Simulation summary

## Os2O2BrCl3 in C2
LDA results
volume: 17.4 Å³ per atom

## 2H-molybdenum diselenide, Au_{Mo}, dopant: Au, 25%
r²SCAN+D3(BJ) results
lattice constant a: 3.329 Å
lattice constant c: 13.18 Å
mean distance from the doped site to its 6 nearest neighbours: 2.773 Å
change in volume per atom: 3.299 %

## 1T-titanium ditelluride, Au_{Ti}, 1 out of 9
vdW-DF-cx results
remark: doubtful: it includes the strain energy of another functional's geometry
substitution energy: 3.05 eV

## WMnFe4 in F-43m, V_{W}⁰, 24-atom cell, μi = μi(pure element)
TM results
remark: doubtful: it includes the strain energy of another functional's geometry
defect formation energy: 4.36 eV

## (001)-oriented Ca2RhN2 surface in I4/mmm, film thickness 12.2 Å
HSE06 results
work function: 2.45 eV

## ordered In0.5Ga0.5N, thin film exposing the (100) face, ~8 Å thick ({11-20} of the parent hexagonal lattice)
r²SCAN results
electron affinity: 4.57 eV

## Al4Zr3O12 in R-3
r²SCAN results
mean electron mass: 1.48 electron masses

## ordered GeS1.5Se0.5 in Cm, As_{Se}, 1 out of 6
r²SCAN results
calculated widest gap near the Fermi level: 1.327 eV
calculated gap between filled and empty levels: 1.327 eV

## Zr3Ti3NbN7 in Cm, H_{N} (site 1 of 7), 1 out of 21
GGA-PBEsol results
density of states within about 0.4 eV of the Fermi level: 0.389 states/eV per atom

## PdAu in C2/m, Cu_{Au}, 1 out of 18
r²SCAN results
density of states within about 0.4 eV of the Fermi level: 0.834 states/eV per atom

## Hf4Bi2AsP in P-3m1, P_{i}⁰, 32-atom cell, μi = μi(pure element)
MACE-MPA-0 (machine-learned potential) results
defect formation energy: 1.58 eV

## (110)-oriented Cs4TlCl5 surface in I4, film thickness 22.7 Å
LDA results
remark: doubtful: it includes the strain energy of another functional's geometry
surface energy: 0.20 J/m²

## SrAu3Ag2 in P6/mmm, Li_{Au}, 1 out of 18
r²SCAN+D4+SOC results
density of states within about 0.4 eV of the Fermi level: 0.354 states/eV per atom

## Pd2Ni2Zn3 in R-3m
r²SCAN+rVV10 results
volume: 12.7 Å³ per atom

## hexagonal potassium bismuthide in P6_3/mmc, Sn_{Bi}, 1 out of 6
HSE06 results
remark: doubtful: the moment doesn't fit the electron count, so bands are partly filled on this k-mesh
calculated gap between filled and empty levels: 0.000 eV
net spin moment of the cell: 1.25 μB
largest spin moment on one atom: 0.625 μB

## Sr3BSbO3 in P63/mmc, P substituting for Sb, 1 in 6
WC results
remark: doubtful: it includes the strain energy of another functional's geometry
substitution energy: 0.14 eV

## Ni3Ga2Al in P-3m1, (11-20) surface, 8.1 Å film
HSEsol results
density of states within about 0.2 eV of the Fermi level: 0.337 states/eV per atom

## PtAu7 in Fm-3m, Au_{i}⁰, Pt-rich environment, 32 atoms per supercell
SOGGA11 results
remark: doubtful: it includes the strain energy of another functional's geometry
defect formation energy: 3.64 eV

## Sc6Ru4Ir in Imm2
GGA-PBEsol results
density of states within about 0.4 eV of the Fermi level: 0.637 states/eV per atom
shear modulus (Hill average): 44.31 GPa
Young's modulus (Hill average): 119.6 GPa
highest zone-centre vibration of the computed cell: 291.6 cm⁻¹
energy of mixing from Sc6Ir5 and Sc6Ru5 in the Immm structure: -0.734 meV/atom
Poisson's ratio (Hill average): 0.350

## Au5Ag5Sn2 in C2/m, In_{Sn}, 1 out of 6
HSE06 results
substitution energy: -0.34 eV

## (100)-oriented Mo2RuTe4 surface in P-1, film thickness 13.8 Å
LAK results
remark: doubtful: it includes the strain energy of another functional's geometry
surface energy: 0.19 J/m²

## PdIn in C2/m, Pb_{In} (next to 5 In and 6 Pd), 1 out of 15
HSE06 results
density of states within about 0.4 eV of the Fermi level: 0.304 states/eV per atom

## (110)-oriented MnRh2Ga surface in Fm-3m, film thickness 6.3 Å
GGA-PBEsol results
remark: doubtful
spin polarisation near the Fermi level: 36.23 %

## Hf3Ni4Ge2Si2 in Immm
HSE06 results
calculated band gap: 0.00 eV